DFT results

formula  symmetry  case  theory  result
SiC  No. 186  N replacing Si at the C-core Frank partial of vacancy type, 4H polytype, b = 1/4[0001], u = ⟨11-20⟩, stacking-fault plane (0001), lowest-energy core model found, linear defect density 1 per 12.3 Å  r²SCAN  nearest-neighbor distance of N in bulk, q = +1 1.67 Å; Löwdin charge of N in the bulk, charge state +1 0.05 e
C  No. 227  N interstitial at the 90° Shockley partial dislocation, Burgers vector 1/6⟨112⟩, line along ⟨110⟩, glide plane (111), core structure: glide set, with the double-period reconstruction, one defect per 10.1 Å of line  r²SCAN  shortest bond length of N at the dislocation core in the +1 charge state 1.41 Å; q_Löwdin(N) at the dislocation core, defect charge q = +1 -0.23 e; distance r from the core center, most stable site, charge state +1 0.7 Å; excess Voronoi cell volume in the defect-free core at its preferred segregation site (charge state +1) 3.0 %